Calculated properties

Task: estimate the PBEsol+U result for GdNiO2 (space group C2/m) (remark: without LO-TO splitting).
Answer: ω_max(Γ) 642 1/cm